GaAlF6 (P312) by RPA on RPBE's orbitals, for r2SCAN's lowest face → surface energy by the RPA 0.77 J/m²